DFT results

At the r²SCAN level, LiSiBO$_4$ (#82) shows a V$_{zz}$ at the B nucleus of -0.087 ×10²¹ V/m², an asymmetry parameter η of the B EFG tensor of 0.00, a modulus of the boron nuclear quadrupole coupling e²Qq/h of 0.085 MHz, a position of the highest-frequency peak in the boron NQR spectrum of 0.043 MHz, a V$_{zz}$ at the O nucleus of 8.71 ×10²¹ V/m² and an asymmetry parameter η of the O EFG tensor of 0.50.
At the r2SCAN+rVV10 level, In$_3$SrRb$_3$I$_8$ (#166) shows an average volume per atom of 47.5 A^3/atom.
At the r2SCAN+SOC level, Cu1 La2 Sc1 Te5 (Cmc2_1) shows a VB spin splitting of 18 meV, a VB spin-splitting coefficient α of 0.46 eV Å, a conduction-band spin splitting of 10 meV and a spin-splitting strength α in the conduction band of 0.18 eV Å.
At the r²SCAN level, AlRu$_5$Zr$_4$ (#123) shows a Drude plasma frequency of 4.28 eV, a Fermi velocity v$_F$ (rms) of 6.74 ×10⁵ m/s, an interconnect figure of merit ρλ of 19.7 ×10⁻¹⁶ Ω m², a minimum plasma frequency of 3.21 eV, a maximum plasma frequency of 4.72 eV and a ρ$_{0λ}$ along the best axis of 16.3 ×10⁻¹⁶ Ω m².
At the r2SCAN+SOC level, ZrCe$_2$Ba$_3$As$_6$ (#12) shows a SOC-induced split-off energy of the valence band of 0.097 eV, a VB spin splitting of 0.00 meV, a VB spin-splitting coefficient α of 0.00 eV Å, a conduction-band spin splitting of 0.00 meV and a spin-splitting strength α in the conduction band of 0.00 eV Å.
At the r²SCAN level, Sn$_3$ZnPd$_4$Sr$_2$ (#115) shows a real part of the dielectric function at 633 nm of -8.3 and a dielectric loss factor ε″ at 633 nm wavelength of 9.6.
At the r²SCAN level, Ir$_5$Y$_6$ (#71) shows a n(Y 4d) per atom summed over filled states of 2.1, an occupied Y 4d band center relative to the Fermi level of -2.56 eV, a n(Ir 5d) per atom summed over filled states of 8.1 and an occupied Ir 5d band center relative to the Fermi level of -2.51 eV.
According to r²SCAN, InCuLa$_4$ (#15) has a Drude plasma frequency of 2.23 eV, a Fermi velocity v$_F$ (rms) of 2.34 ×10⁵ m/s, an interconnect figure of merit ρλ of 25.0 ×10⁻¹⁶ Ω m², a minimum plasma frequency of 1.69 eV, a maximum plasma frequency of 2.51 eV and a ρ$_{0λ}$ along the best axis of 20.4 ×10⁻¹⁶ Ω m².